First-principles data

With ωB97M-V//PBE0-D3(BJ), we obtain for the gas-phase reaction Y(OMe)3 + H2O → Y(OH)(OMe)2 + MeOH (remark: not checked against measurements) a ΔG_rxn at 298 K and 1 bar of -2 kJ/mol, a ΔG_rxn at 500 K and 1 bar of -8 kJ/mol and a ΔG_rxn at 700 K and 1 bar of -14 kJ/mol.
Calculations on the gas-phase reaction NbF5(PH3) → NbF5 + PH3 with ωB97M-V//PBE0-D3(BJ) (remark: not checked against measurements) yield a ΔG_rxn at 298 K and 1 bar of 7 kJ/mol, a ΔG_rxn at 500 K and 1 bar of -21 kJ/mol and a ΔG_rxn at 700 K and 1 bar of -47 kJ/mol.